Computed values

r2SCAN run on GaAl2As3 (Pmn21) finished: harmonic mean of the directional hole effective masses = 0.221 m₀
rev-vdW-DF2 run on SrLiAuGeS2Se2 (P1) finished: harmonic mean of the directional hole effective masses = 0.448 m₀
mBEEF run on CsRb2MgBr5 (Immm) (remark: doubtful) finished: harmonic mean of the directional hole effective masses = 2.687 m₀
revTPSS run on Li2BaAsP (I4mm) (remark: doubtful: the gap is so narrow that the bands may be inverted) finished: harmonic mean of the directional hole effective masses = 0.430 m₀
r²SCAN+D4 run on Ba2OPo (P4/nmm) finished: harmonic mean of the directional hole effective masses = 0.633 m₀
optB88-vdW run on Ag2Au2TeSe (Cmm2) finished: harmonic mean of the directional hole effective masses = 0.347 m₀, maximum zone-centre phonon frequency ω_max of the modelled cell = 214.6 cm^-1
HSEsol run on Pb5S4Te (C2/m) (remark: doubtful) finished: harmonic mean of the directional hole effective masses = 0.130 m₀
SCAN+rVV10 run on LuAl2N3 (Imm2) finished: harmonic mean of the directional hole effective masses = 1.512 m₀